Calculated properties

formula, symmetry, case, method, result, observed
H2SeCl, "P1, no. 1", at 2 GPa, r²SCAN0, theoretical lowest direct bandgap 4.503 eV, -
GaAl3As2PSb, "Pm, no. 6", ε_biax = +1% in the (001) plane, r2SCAN meta-GGA, theoretical lowest direct bandgap 0.591 eV, -
CsBe4As3, "P4/mmm, no. 123", -, evGW0@r²SCAN, theoretical lowest direct bandgap 1.497 eV, -
InAl7N5AsP2, "Pm, no. 6", under uniaxial strain of +1% in the [010] direction, evGW@r²SCAN, theoretical lowest direct bandgap 0.877 eV, -
Cs2Sr2PBi, "P4mm, no. 99", "+3% (100) biaxial strain, out-of-plane dimension fixed", WC, theoretical lowest direct bandgap 0.699 eV, -
AcSBr, "P4/nmm, no. 129", under uniaxial strain of -2.4% in the [001] direction, r²SCANh, theoretical lowest direct bandgap 4.432 eV; strain energy per atom 4.809 meV atom⁻¹; applied uniaxial stress (σ > 0 for tension) -1.955 GPa, -
CdBe3Te4, R3m, -, revM06, theoretical lowest direct bandgap 4.054 eV, -
B4 MgSe, -, "+1.5% (11-20) biaxial strain, out-of-plane dimension fixed", HSE06 hybrid DFT, theoretical lowest direct bandgap 3.527 eV, "unstrained MgSe (zincblende, F-43m): band gap = 4.0 eV"
RbKPdC2, "P3m1, no. 156", -, HSE06 hybrid DFT, theoretical lowest direct bandgap 2.397 eV, -
MgAg2SnS4, "I-4, no. 82", -, HSE06 hybrid DFT, theoretical lowest direct bandgap 1.965 eV, -
Cs2AuAs, "Cmcm, no. 63", -, HISS+SOC, theoretical lowest direct bandgap 1.635 eV, -
Be3CdZn2S6, "P3m1, no. 156", -, GW (G0W0 from HSE06), theoretical lowest direct bandgap 3.480 eV, -